First-principles data

| compound | space group | case | theory | remark | result |
|---|---|---|---|---|---|
| hydroxylated hexagonal La2O3(0001), with 10.0 OH per nm² | - | surface O atom (bonded to H and 2 La, and to Si of the adsorbate; donating an H bond to O; 0.2 Å above the adsorbate-free surface's top heavy atom) beside the adsorbed product of the step O-H* + Si2Cl6 → O-Si(SiCl3)Cl2* + HCl (SiCl3 = trichlorosilyl), coverage 0.83 per nm² | r²SCAN on r²SCAN+rVV10 geometries | one of several forms of this termination; the surface is metastable, as it has a lower form; the product may have lower forms; a little less sure, as it converged slowly | Bader charge of O (with the core hole, counting its charge) -0.94 e |
| hafnium zirconate | No. 7 | (W_{Hf} + C_{O}) complex, ferroelectric orthorhombic phase with alternating (001) planes of Hf and Zr, q = 0, at the O site neighboring 2 Hf at 2.04–2.13 Å and 1 Zr at 2.17 Å | DFT (r2SCAN) | - | Bader charge of O (one atom 2.2 Å from the defect's centre) -1.28 e; Bader charge of O (one atom 2.3 Å from the defect's centre) -1.27 e; Bader charge of O (one atom 2.4 Å from the defect's centre) -1.30 e; Bader charge of O (one atom 2.5 Å from the defect's centre) -1.30 e; Bader charge of O (one atom 2.6 Å from the defect's centre) -1.30 e; Bader charge of Zr (one atom 2.9 Å from the defect's centre) 2.60 e |
| baddeleyite (zirconium(IV) oxide) | - | (Ta_{Zr} + N_{O}) complex, defect charge 0, O site with CN = 4, host d(O–Zr) = 2.15–2.27 Å | DFT (r2SCAN) | - | Bader charge of O (one atom 3.1 Å from the defect's centre) -1.29 e; Bader charge of O (one atom 3.2 Å from the defect's centre) -1.29 e; Bader charge of O (mean over 2 atoms 3.4 Å from the defect's centre) -1.30 e; Bader charge of O (one atom 3.5 Å from the defect's centre) -1.36 e; Bader charge of O (one atom 3.7 Å from the defect's centre) -1.36 e; Bader charge of Zr (one atom 4.6 Å from the defect's centre) 2.66 e |
| alpha-quartz silicon(IV) oxide | - | (Kᵢ + Al_{Si}) complex, net charge 0 e | DFT (r2SCAN) | - | Bader charge of O (one atom 1.5 Å from the defect's centre) -1.62 e; Bader charge of O (one atom 1.6 Å from the defect's centre) -1.61 e; Bader charge of O (one atom 2.3 Å from the defect's centre) -1.62 e; Bader charge of Si (mean over 2 atoms 2.8 Å from the defect's centre) 3.22 e; Bader charge of O (mean over 3 atoms 3.0 Å from the defect's centre) -1.62 e; Bader charge of O (one atom 3.3 Å from the defect's centre) -1.63 e |
| monoclinic hafnium(IV) oxide | No. 14 | (Si_{Hf} + Sc_{Hf}) complex, net charge -1 e | DFT (r2SCAN) | - | Bader charge of O (one atom 1.2 Å from the defect's centre) -1.48 e; Bader charge of O (one atom 1.3 Å from the defect's centre) -1.48 e; Bader charge of O (one atom 2.5 Å from the defect's centre, the lower in value of 2 sorts there) -1.50 e; Bader charge of O (mean over 2 atoms 2.5 Å from the defect's centre, the higher in value of 2 sorts there) -1.33 e; Bader charge of O (one atom 2.9 Å from the defect's centre) -1.35 e; Bader charge of O (one atom 3.0 Å from the defect's centre) -1.51 e |
| fluorine-terminated anatase TiO₂(101) (5.2 terminal F/nm², 5.2 bridging F/nm²) | - | O atom (in Cl2MoO2; bonded to Mo, and to 2 Ti of the surface) of reacted MoO2Cl2 (turned into Cl2FMoO2 (with F from the slab, on F and Ti)), areal coverage of 0.86 per square nanometer | r²SCAN on r²SCAN+rVV10 geometries | other products may be lower | Bader charge of O (ground state) -1.14 e; Bader charge of O (with the core hole, counting its charge) -0.76 e; adsorbate's gain of Bader electrons with the core hole (which overstates the charge transfer) 0.40 |
| amorphous InGaZnO₄ bearing 6.9 OH groups per square nanometer | - | surface O atom (bonded to Ga, and to Ti of the adsorbate; 0.3 Å below the adsorbate-free surface's top heavy atom; one of 2 alike) beside the adsorbed product of the step O-H* + O-Ti(OiPr)3* → (O)2Ti(OiPr)2* + iPrOH (earlier: Ti(OiPr)4 binds at O-H and loses OiPr as iPrOH), areal coverage of 0.86 per square nanometer | r²SCAN on r²SCAN+rVV10 geometries | one small patch, and a learned potential made the glass; the surface is metastable, as it has a lower form; the product may have lower forms | Bader charge of O (ground state) -1.19 e; Bader charge of O (with the core hole, counting its charge) -0.72 e |
| β-gallium sesquioxide | - | (Zn_{Ga} + Si_{Ga}) complex, charge 0, on the Ga site with 4 O at 1.84 to 1.87 Å, atom: O with 1 Si at 1.62 Å, 1 Ga at 1.97 Å and 1 Zn at 1.99 Å, 1.6 Å from the defect | DFT (r2SCAN) | - | Bader charge of O (ground state) -1.49 e; change in the Bader charge of O (from the perfect crystal) -0.19 e |